Q: What does HSE give for tetragonal FeCo₂Rh (I-4m2, tetragonal) (remark: doubtful: it relaxed to a cell whose proportions differ from the given one's by over 8%)?
A: The D(E) averaged from about 0.2 eV below to about 0.2 eV above EF is 0.371 states/eV per atom, the spin polarization around the Fermi energy is -48.12 % and the maximum atom-resolved spin moment is 3.473 μ_B.

Q: What does MACE-MPA-0 (machine-learned potential) give for NbMoW5 (Cm)?
A: The lowest zone-center optical phonon frequency (negative if imaginary) is 133.6 cm⁻¹.

Task: estimate the GGA-PBEsol result for rhombohedral AcCuF₆ (R-3m, rhombohedral) (remark: not the ground state).
Answer: conduction-band effective mass 1.16 m₀

Task: estimate the SG4 result for rhombohedral Cu₃AuS₂ (R32, rhombohedral).
Answer: volume 18.2 Å^3/atom

Q: What does rev-vdW-DF2 give for orthorhombic VW₃Se₈ (Pmm2, orthorhombic)?
A: The volume is 20.4 Å^3/atom.

Task: estimate the SevenNet-0 (machine-learned potential) result for Sn2Zr2O (P4/mmm) (remark: doubtful: the cell is unstable against strain in DFT).
Answer: K0 95 GPa

Task: estimate the optB86b-vdW result for triclinic Si₆CSn₄Ge (P1, triclinic).
Answer: D(E) averaged from about 0.4 eV below to about 0.4 eV above EF 0.097 states/eV per atom

Q: What does PET-OMat-S (machine-learned potential) give for VAu (P21/m)?
A: The E_f is -0.01 eV/atom.